- Al2GeTe in I-42d: Boltzmann equation in r2SCAN wave-like tunneling fraction of the lattice thermal conductivity at 300 K from the Boltzmann transport equation with r2SCAN 1.00 %, lattice thermal conductivity anisotropy κ_max/κ_min at 300 K (r2SCAN) 1.06, smallest principal value of the lattice thermal conductivity tensor at 300 K calculated with the r²SCAN functional 21.46 W/mK, mean phonon Γ/ω (r2SCAN, 300 K) 0.7 %, average lattice thermal conductivity at 300 K from the Boltzmann transport equation with r2SCAN 22.35 W/mK